First-principles data

rev-vdW-DF2 run on bare Al(111), ordered monolayer of the alkyne C20H38 (R-C≡CH → RCC* + ½ H2, R = octadecyl) (remark: not checked against measurements; a thicker slab binds a little more weakly; a small difference, which magnifies errors) finished: reaction energy per added molecule (on going from 3.63 to 4.15 per nm², negative if favourable) = -2.1 eV, reaction energy per added molecule (on going from 4.15 to 4.84 per nm², negative if favourable) = -1.4 eV
r2SCAN run on amorphous mixed oxide of indium, gallium and zinc in the atomic proportions 2:3:1, Ga atom (bonded to 5 O; to 4 O without the defect; 2.47 Å from the defect) at interstitial H (charge +1; as a hydroxyl; nearest metals Ga at 2.4 Å, Ga at 2.5 Å, Ga at 2.9 Å, Ga at 2.9 Å and In at 3.4 Å) (remark: not checked against measurements; a learned potential made the glass; without the cell's charged background, about 0.2 eV higher per unit of positive charge; with the core hole its sign may differ) finished: initial-state Ga 1s binding-energy shift (relative to its element's mean in the defect-free film) = 0.07 eV, initial-state Ga 1s binding-energy shift (relative to the same atom without the defect) = -0.18 eV
r2SCAN run on polar orthorhombic HfO₂ (Pca2₁), Si on the Hf site adjacent to N on the O site, charge +3, at a 3-fold site of O, C1 symmetry, atom: the defect's N, with 2 O and 1 Si as neighbours finished: on-site force constant (stiffest axis, with all other atoms held) = 33.1 eV/Å², on-site force constant (middle axis, with all other atoms held) = 18.8 eV/Å², on-site force constant (softest axis, with all other atoms held) = 15.9 eV/Å²
r2SCAN-D4//ωB97X-D3(BJ) run on reaction Rh(CH₂CHCH₂)₃(g) + Si₂Cl₆(g) → Rh(CH₂CHCH₂)₂(SiCl₃)(g) + SiCl₃CH₂CHCH₂(g) (remark: not checked against measurements) finished: reaction enthalpy at 298 K = -89.5 kJ/mol
binary-encounter-Bethe (BEB) theory on G0W0 levels//ωB97X-D3(BJ) run on gaseous styrene (remark: not checked against measurements) finished: electron energy at the peak of the ionization cross section = 72 eV
HSE06-D3(BJ)//r2SCAN+rVV10 run on slab of Si(110) whose top-layer atoms are each capped with one F, etch step F2(g) → F (on the site's neighbour Si) + F (on the site's own Si), with the surface's Si-Si parted (the first reaction of F2 near the Si-Si back bond of (*Si)(*SiF)2SiF), lateral cell size: 1.25 nm² (remark: its k-points omit Γ, so the gap may be too wide) finished: theoretical gap of the thin slab with its surface states (before the step) = 2.43 eV, highest occupied level of the slab (before the step, relative to vacuum) = -7.36 eV, lowest unoccupied level of the slab (before the step, relative to vacuum) = -4.93 eV, theoretical gap of the thin slab with its surface states (at the transition state) = 1.47 eV, theoretical gap of the thin slab with its surface states (with the products adsorbed) = 2.45 eV
DD-RSH-CAM run on InAlP2 (P-4m2), interstitial Mg (remark: the guest may have taken a host atom's site) finished: distance from the Mg atom to its nearest neighbour, P (charge 0) = 2.37 Å
RPBE//r2SCAN+rVV10 run on free sheet of graphene, etch step O2(g) → 2 O (each on 2 C) (O2 breaking its O-O bond), 1.30 nm² cell (remark: not checked against measurements; a lower path may exist) finished: activation barrier (from the adsorbed state) = 3.58 eV, transition-state energy (relative to the separated reactants) = 3.65 eV, reverse barrier = 1.36 eV, overall barrier (largest rise from any state to a later one) = 3.65 eV
LAK on r2SCAN geometries run on amorphous mixed oxide of indium, gallium and zinc in the atomic proportions 1:2:1, O atom (bonded to 1 In and 2 Ga; 3.78 Å from the defect) at interstitial H (charge -1; as a hydroxyl; nearest metals Ga at 2.5 Å, In at 2.7 Å, In at 3.0 Å, Ga at 3.1 Å and Zn at 3.1 Å) (remark: such values missed their lab check; a learned potential made the glass; it may ionize in a larger cell; metals trap two of the electrons, and in HSE06 such forms are almost never as stable as charge +1) finished: quadrupole coupling C_Q of ¹⁷O = 4.96 MHz
HSE06 run on Si vacancy with added H near the interface of HfO2/SiO2 on Si(001), 3.0 Å into the silicon from its upper (001) interface with SiO₂ (interface 1) (remark: one site in one model; a nearby site is lower; a lower state of another sort isn't counted; not checked against measurements) finished: binding energy (positive if bound) relative to interstitial H 6.5 Å into the Si (Fermi level at the VBM of Si) = 1.91 eV, binding energy (positive if bound) relative to interstitial H 6.5 Å into the Si (Fermi level at mid-gap of Si) = 2.40 eV
G0W0@ωB97X-D3(BJ)//ωB97X-D3(BJ) run on gaseous Li(allyl), name: (allyl)lithium (remark: not checked against measurements) finished: binding energy of occupied level 2 (counted from the highest, with levels of like energy grouped) = 10.7 eV, binding energy of occupied level 3 (counted from the highest, with levels of like energy grouped) = 12.2 eV, binding energy of occupied level 4 (counted from the highest, with levels of like energy grouped) = 12.7 eV, binding energy of occupied level 5 (counted from the highest, with levels of like energy grouped) = 14.0 eV, binding energy of occupied level 6 (counted from the highest, with levels of like energy grouped) = 15.4 eV, binding energy of occupied level 7 (counted from the highest, with levels of like energy grouped) = 17.8 eV
r2SCAN+rVV10//rev-vdW-DF2 run on the reaction CH3* → CH2* + H* on Al/Cu-terminated η2-CuAl(001) (axes b < c < a) (remark: not checked against measurements) finished: reaction energy (each species adsorbed separately) = 0.65 eV
r2SCAN+rVV10 run on TiO₂ in the rutile structure with Ti partially replaced by Mg and Sb (2 and 4, respectively, in 12 formula units), lowest arrangement found, stress-free, space group Pmmn, the ideal rutile cell's axes a ≤ b (remark: this method missed its lab check; undoped rutile TiO2 comes out much too soft) finished: soft-mode frequency along a = 70 cm-1, soft-mode frequency along b = 70 cm-1, soft-mode frequency along c = 175 cm-1, soft-mode share of the ionic permittivity along a = 0.18, soft-mode share of the ionic permittivity along b = 0.18, soft-mode share of the ionic permittivity along c = 0.15
optB88-vdW//rev-vdW-DF2 run on the reaction N2O* → NO* + N* on Ir(111) precovered with 1.9 (MeCp) per nm², 1.61 nm² cell (remark: the same calculation in rev-vdW-DF2 missed its lab check on clean surfaces' barriers; the barrier may be too high, as the path starts above the reactants' lowest state; the clean surface's cell may differ in width) finished: energy of the transition state less that on the clean surface, both relative to the gas = -0.04 eV
r2SCAN with a full core hole run on amorphous In-Zn-O with In:Zn = 2:1, O atom (neighbours Zn at 2.01 Å (which has 4 O), In at 2.03 Å (4 O), In at 2.17 Å (6 O), In at 2.23 Å (6 O); 3.92 Å from the defect) at an O vacancy (charge +2; the missing O was bonded to 3 In and 1 Zn; nearest metals In at 2.3 Å, Zn at 2.4 Å, In at 2.7 Å, In at 2.8 Å and In at 3.0 Å), broadened by 1 eV, energy scale aligned to the experimental peak of ZnO (remark: not checked against measurements; a learned potential made the glass; includes a lasting rearrangement of the glass) finished: peak cross-section of the O K-edge absorption (1st of 3 peaks) = 0.99 Mb, peak cross-section of the O K-edge absorption (2nd of 3 peaks) = 0.84 Mb, peak cross-section of the O K-edge absorption (3rd of 3 peaks) = 0.65 Mb
ωB97M-V/C-PCM//B3LYP-D4 run on the aqueous oxidation of the Ge-Ge bond of GeH2(GeH3)-GeH3 (a cluster model of germanium) by H2O2, 4 further explicit waters, etchant at 1 mol/L, one-step oxidation (remark: this method missed its lab check; ωB97M-V's barriers for Ge and SiGe are far above those from measured etch rates) finished: Gibbs energy barrier at 25 °C (largest rise from the reactants or any minimum reached first) = 168.3 kJ/mol, log10 of the Eyring rate per bond in s⁻¹ (25 °C, 1 mol/L of etchant) = -16.7